First-principles data

low quartz (SiO2), Hf_Si–O_i, charge -2, atom: Si with 5 O at 1.68 to 1.75 Å, 1.4 Å from the defect by PBEsol ΔSCF on r2SCAN geometries (remark: such values missed their lab check; the frozen core may make Si's shifts 10 to 20% too large) => Si 2p core-level shift relative to the perfect crystal -2.47 eV
2H-AlN, C_N, charge q = 0, spin moment 1 μB, n_def = 1×10²⁰ cm⁻³, orientationally averaged by PBEsol (partly with r2SCAN force constants) + T-matrix and Boltzmann transport (remark: the same calculation in r2SCAN missed its lab check; leaves out scattering by the defect's spin or reorientation; from a small supercell, whose images affect the defect strongly; rough, as a distortion around the defect is nearly unstable; the force constants are rough; sensitive to a small gap between the defect's levels) => reduction in lattice thermal conductivity at 300 K 68 %, increase in thermal resistivity at 300 K 6.9 m K/kW
monoclinic HfO2 [P21/c, no. 14], Mg_Hf–N_O, energetically preferred configuration in each charge state by hybrid DFT (HSE06) (remark: the supercell may bias an open shell's anisotropy; not checked against measurements) => min eig(Pij), elastic dipole tensor, q = +2, EF − E_VBM = 0 (positive for expansion) 3.0 eV, second-largest principal value of the elastic dipole tensor Pij at q = +2 with the Fermi level at the valence band edge (positive sign for expansion) 9.1 eV, maximum principal elastic dipole, charge +2, EF − E_VBM = 0 (positive for expansion) 11.1 eV
surface reaction HF_ads + O_ads → OH_ads + F_ads on Cu(111) by harmonic transition-state theory on rev-vdW-DF2 (remark: this method missed its lab check on barriers; a lower minimum lies just before the saddle) => log10(kf/s⁻¹) at 200 °C, per site at unit coverages 13.0, log10(kf/s⁻¹) at 300 °C, per site at unit coverages 13.1, log10(kf/s⁻¹) at 400 °C, per site at unit coverages 12.9
4H-SiC [P63mc], As on Si's site next to a vacancy of C, on the hexagonal site of C and the hexagonal site of Si, net spin 1 μB at charge +2 and 0 μB at charge +1 by HISS + one-dimensional multiphonon theory with HSE06 coupling (remark: other routes probably dominate; depends on where the coupling is taken; such values missed their lab check badly, and real capture can be far faster) => hole trapping cross-section at 300 K, direct multiphonon mechanism, trap charge +1 before capture 1e-21 cm²
amorphous InGaZnO4 with a low mass density of 4.75 g cm⁻³, O atom (bonded to 2 Ga and 1 Zn at 1.81 to 1.99 Å), no defects, quench #6 by DFT (r2SCAN) (remark: such values missed their lab check; a learned potential made the glass) => NQCC C_Q for ¹⁷O 4.87 MHz, EFG asymmetry parameter η 0.66
AlClI3(a) → AlClI2(a) + I(a) on CoAl(110)-Al/Co by rev-vdW-DF2 (remark: this method missed its lab check; the saddle is mainly another motion than the bond's breaking) => transition-state energy relative to the adsorbed reactant 0.06 eV
ZrP2 [Pnma, no. 62] by rev-vdW-DF2 => maximum phonon frequency without LO-TO splitting 393 1/cm, zero-point energy 0.045 eV/atom, phonon entropy at 298 K per mole of formula units 72.0 J/(mol K)
HfO2:Sr (6.25 cat%) in the monoclinic P21/c phase with compensating V_O on 3.12% of sites, unstressed, disorder represented by a single Hf30Sr2O62 quasirandom cell by DFT (PBEsol) (remark: not checked against measurements) => energy difference from the polar Pca2_1 phase, E − E(Pca2_1) -22.5 meV per formula unit
Ru [P63/mmc, no. 194], Ag substituting for Ru at the unstable stacking fault for 1/3[1-100] slip on (0001) by DFT (r2SCAN) => Bader charge of Ag at the site nearest the fault plane -0.12 e, distance between silver and its closest atom, for Ag on the site nearest the fault plane 2.68 angstrom, Bader charge of Ag far from the fault -0.12 e, Ag nearest-neighbour distance far from the fault plane 2.702 angstrom, ΔV_rel at a site remote from the fault plane 2.9 Å3
gas-phase dissociative electron attachment e⁻ + GeMeBr → GeMe + Br⁻ by CCSD(T)//ωB97X-D3(BJ) (remark: not checked against measurements) => Eth (thermochemical, 0 K) 0.27 eV
the gas-phase dissociation WO → W + O by r2SCAN-D4//ωB97X-D3(BJ) (remark: not checked against measurements; includes a large, rough spin-orbit shift; a ground state's spin is unsure) => ΔE_diss(0 K) 6.93 eV
gas-phase reaction CH3CH(CH3)CH3 → CH3CHCH3 + CH3 by r2SCAN+rVV10//PBE0-D3(BJ) => reaction enthalpy at 298 K 329.4 kJ mol⁻¹
bare Mo(110), reaction [C5H4N]* + Mo(CO)6 → [C5H4N]Mo(CO)5* + CO at a full inhibitor layer of pyridine (bound by pyridine → C5H4N* + ½ H2; 4.6 per nm²), 1.54 nm² cell, gas at 10 Pa by transition-state theory on r2SCAN+rVV10 (remark: not checked against measurements; a higher saddle may lie on the way; from a constrained structure, not a true saddle; with estimated vibrations) => Ea(from adsorbed state, 250 °C) in the Arrhenius rate law 3.11 eV, log10 of the prefactor of the reaction from the adsorbed state in s⁻¹ at 250 °C 9.0, log10 k_fwd (k_fwd in s⁻¹, adsorbed reactant) at 250 °C -21.0, log10 of the reverse rate constant in s⁻¹ at 250 °C -5.9, log10 of the fraction of impinging molecules that react at 250 °C -34.3
SiH3Cl(ads) on NbSi2(10-12) with Si termination by rev-vdW-DF2 (remark: this method missed its lab check on binding energies; some starts fell apart, so it may be short-lived) => harmonic Gibbs free energy of adsorption at 10 Pa and 200 °C 0.21 eV, harmonic Gibbs free energy of adsorption at 10 Pa and 300 °C 0.46 eV, harmonic Gibbs free energy of adsorption at 10 Pa and 400 °C 0.71 eV
AlRu [Pm-3m, no. 221], suspended 0.57 nm diameter [111]-oriented nanowire, 10-atom Al5Ru5 repeat unit by DFT (r2SCAN) (remark: this method missed its lab check on elements' work functions; magnetic here, unlike the bulk, perhaps spuriously) => work function 4.37 eV
amorphous oxide with a metal composition of In:Ga:Zn = 10:1:1, O atom (bonded to 2 In and 2 Zn at 2.02 to 2.20 Å), no defects, quench #3 by DFT (r2SCAN) (remark: such values missed their lab check; a learned potential made the glass; the sign means little, as η is near 1) => NQCC C_Q for ¹⁷O 2.46 MHz, EFG asymmetry parameter η 0.93
fcc Au, Au-vacancy-assisted migration of Au-site Ti, path: the lowest for long-range travel by DFT (r2SCAN) (remark: the same calculation in PBEsol missed its lab check) => ΔP_min, lowest principal value of the transition-state elastic dipole tensor less the orientational average of the ground-state one (P > 0 for expansion) 1.6 eV, intermediate principal component of the activation elastic dipole, saddle point minus orientation-averaged ground state (positive if it expands the crystal) 2.2 eV, largest principal value of the saddle-point elastic dipole tensor relative to the orientationally averaged ground-state dipole tensor (positive for lattice expansion) 7.7 eV
third intermediate in the aqueous cleavage of the Si-N bond of SiH(NH2)2-NHSiH3 (a cluster model of hydrogen-rich nitride or polysilazane) by water (helped by H3PO4), 3 further explicit waters, etchant at 1 mol/L, associative path; at this point: adduct by B3LYP-D4/C-PCM => d(Si–N) for the bond to the leaving group 1.801 angstrom
gas-phase reaction ZrCp2Me2 → ZrCpMe2 + Cp by PBE0-D3(BJ) (remark: not checked against measurements) => bond strength as the dissociation enthalpy at T = 298 K 418.0 kJ mol⁻¹, reaction entropy at a temperature of 298 K and a pressure of 1 bar 246 J/(mol K)
the reaction SiH2F2* → SiH2F* + F* on Ru/Si-terminated CsCl-type RuSi(110) by optB88-vdW//rev-vdW-DF2 (remark: the same calculation in rev-vdW-DF2 missed its lab check; it probably has a faster way to split) => transition-state energy relative to the adsorbed reactant 1.13 eV, transition-state energy referenced to the vapor-phase reactant -0.30 eV
(2×1)-reconstructed Si(100) carrying one Cl on every dimer atom, etch step Cl2(g) → Cl (held as an anion, near the surface but with no covalent bond to it) + Cl (on a further Si and a further Si), with the surface's Si-Si parted (the first reaction of Cl2 near the Si-Si back bond of (*Si)SiCl3; once the site has reacted with 2 Cl2; Ge in place of one of the site's Si neighbours), surface unit cell of 1.18 nm² by rev-vdW-DF2//r2SCAN+rVV10 (remark: r2SCAN+rVV10 missed its lab check on barriers; a higher saddle may lie on the way; another bond may react more easily; includes the strain of a crowded layer) => activation energy from the adsorbed state 0.85 eV, transition-state energy relative to the separated reactants 0.67 eV, Eb,rev 0.22 eV, overall activation energy, taken as the largest climb from any state to a later one 0.85 eV
the reaction Si2H6* → 2 SiH3* on Si-terminated C54-TiSi2(111) precovered with 3.7 N(CH3)2 per nm², 1.36 nm² cell by optB88-vdW//rev-vdW-DF2 (remark: the same calculation in rev-vdW-DF2 missed its lab check on clean surfaces' barriers; the layer rearranges into a higher form than its reference, and a lower one may exist) => transition-state energy relative to the separately adsorbed products 0.83 eV, transition-state energy referenced to the vapor-phase reactant 0.46 eV
bare NiSi (010) substrate (Pnma axes, b < a, c), C atom (bonded to 3 H and Pt; C-Pt 2.11 Å) of intact adsorbed Pt(MeCp)Me3, θ = 0.89 nm⁻² by r2SCAN on r2SCAN+rVV10 geometries (remark: the thin slab distorts; the surface is metastable, as it has a lower form; partly dissociated, with a bond stretched by over 18%; at best metastable, as a reacted form is lower) => ground-state q_Bader(C) -0.10 e
amorphous Al2O3 with 7.2 OH per nm², reaction [C4H12NSi]* + Mo(PhEt)2 → [C4H12NSi]Mo(PhEt)* + PhEt (Mo(PhEt)2 = bis(ethylbenzene)molybdenum) at a full inhibitor layer of bis(dimethylamino)dimethylsilane (bound by SiMe2(NMe2)2 + H* → SiC4H12N* + C2H7N; 1.8 per nm²), less one molecule per cell,, 1.11 nm² cell by r2SCAN+rVV10 (remark: not checked against measurements; from a constrained structure, not a true saddle; one patch of a glass that a learned potential made; the slab has a lower form) => transition-state energy relative to the separated reactants 1.78 eV
HfSi (100) surface [Pnma, no. 62], outer planes as cut: Si/Si/Hf/Hf at depths of 0.0/0.6/1.5/2.5 Å, axes: 6.9 × 3.8 × 5.2 Å by rev-vdW-DF2 (remark: not checked against measurements) => E_vac − EF 5.07 eV
Ru_W in W(100) (site depth 3.1 Å) by BEEF-vdW on rescaled rev-vdW-DF2 geometries (remark: the same calculation in rev-vdW-DF2 missed its lab check on pure metals) => energy to replace one tungsten atom with ruthenium using the elemental solids as reservoirs 0.76 eV, energy change on moving the impurity to this site from an equivalent site 4.6 Å below the surface 0.19 eV
gaseous Co(EtCp)2, name: bis(ethylcyclopentadienyl)cobalt by ωB97M-V//ωB97X-D3(BJ) => Co(3d) character of the attached electron's orbital at the anion's equilibrium geometry 89 %, C(2p) character of the attached electron's orbital at the anion's equilibrium geometry 9 %, root-mean-square orbital radius r_rms of the excess electron (relaxed anion) 1.1 angstrom
gas-phase reaction cyclo[C(CH(CH3)2)CH2CH2CH(CH3)CH2CH] → cyclo[C(CH(CH3)2)CHCH2CH(CH3)CHCH] + H2 by r2SCAN-D4//PBE0-D3(BJ) (remark: not checked against measurements) => reaction enthalpy at 298 K 115.2 kJ mol⁻¹
a-Ga-Zn-O (cation ratio Ga:Zn = 1:2), Ga atom (bonded to 5 O; 3.84 Å from the defect) at interstitial H (charge +1; as a hydroxyl; nearest metals Ga at 2.4 Å, Zn at 2.5 Å, Zn at 2.5 Å, Zn at 2.6 Å and Zn at 2.8 Å) by LAK on r2SCAN geometries (remark: such values missed their lab check; a learned potential made the glass; includes a lasting rearrangement of the glass; the sign means little, as η is near 1) => ⁷¹Ga C_Q 27.2 MHz
bare TiN(100), reaction C6H6 → C6H5* + H* (by C-H scission, with the H going to the surface's N), 1.16 nm² cell by rev-vdW-DF2//r2SCAN+rVV10 (remark: not checked against measurements; its electronic state is in doubt) => reaction energy with the products still adsorbed, referenced to the separated reactants 0.77 eV
β-Si3N4(0001) with 6.0 OH and 6.0 NH per nm², carrying the product of O-H* + Ru(EtCp)2 → O-Ru(EtCp)* + EtCpH, reaction Ru(EtCp)* + H2 → RuH(EtCp)* + H* (with that H on an atom that held the fragment), 1.50 nm² cell, gas at 10 Pa by transition-state theory on optB88-vdW//r2SCAN+rVV10 (remark: not checked against measurements; the slab has a lower form) => log10 of the reverse rate constant in s⁻¹ at 250 °C 8.7